{"formula": "Y₂In", "sg": "No. 194", "case": "neutral vacancy on the In sublattice, In-rich", "xc": "GGA-PBEsol", "defect formation energy [eV]": 2.42}
{"formula": "Fe₃CrV₄O₁₆", "sg": "No. 5", "case": "neutral vacancy on the Fe sublattice, Fe-rich", "xc": "r²SCAN+U", "defect formation energy [eV]": 6.65}
{"formula": "La₃Ag₄Si₄", "sg": "No. 71", "case": "neutral vacancy on the La sublattice, La-rich", "xc": "r²SCAN", "defect formation energy [eV]": 4.57}
{"formula": "BaCr₂O₄", "sg": "No. 59", "case": "neutral vacancy on the Cr sublattice, Cr-rich", "xc": "r²SCAN", "defect formation energy [eV]": 5.63}
{"formula": "Cu₄Ag", "sg": "No. 129", "case": "neutral vacancy on the Cu sublattice, Cu-rich", "xc": "r²SCAN", "defect formation energy [eV]": 0.82}
{"formula": "Y2Mo4O15", "sg": "P21/c", "case": "neutral Mo vacancy, Mo-rich", "xc": "r²SCAN", "defect formation energy [eV]": 11.08}
{"formula": "sanbornite (BaSi₂O₅)", "case": "neutral vacancy on the O sublattice, O-rich", "xc": "r²SCAN", "defect formation energy [eV]": 5.56}
{"formula": "PdSeS", "sg": "No. 19", "case": "neutral vacancy on the Pd sublattice, Pd-rich", "xc": "r²SCAN+rVV10", "defect formation energy [eV]": 1.39}
{"formula": "Na₂GeTeO₆", "sg": "No. 163", "case": "neutral vacancy on the O sublattice, O-rich", "xc": "r²SCAN", "defect formation energy [eV]": 3.14}
{"formula": "TlSbTe₂", "sg": "No. 166", "case": "neutral vacancy on the Te sublattice, Te-rich", "xc": "r²SCAN+rVV10", "defect formation energy [eV]": 1.65}
{"formula": "Hf₂V₂C₃", "sg": "No. 166", "case": "neutral vacancy on the C sublattice, C-rich", "xc": "r²SCAN", "defect formation energy [eV]": 1.86}
{"formula": "AlGeSe", "sg": "No. 166", "case": "neutral vacancy on the Al sublattice, Al-rich", "xc": "r²SCAN", "defect formation energy [eV]": 2.05}
{"formula": "ZnBeSi₂N₄", "sg": "No. 82", "case": "neutral vacancy on the N sublattice, N-rich", "xc": "r²SCAN", "defect formation energy [eV]": 5.20}
{"formula": "HfTi4N4", "sg": "C2/m", "case": "neutral N vacancy, N-rich", "xc": "r²SCAN", "defect formation energy [eV]": 3.54}
{"formula": "Cu₂CdGeSeS₃", "sg": "No. 8", "case": "neutral vacancy on the Cu sublattice, Cu-rich", "xc": "r²SCAN", "defect formation energy [eV]": 0.53}
{"formula": "half-Heusler TbNiBi", "case": "neutral vacancy on the Ni sublattice, Ni-rich", "xc": "r²SCAN", "defect formation energy [eV]": 0.27}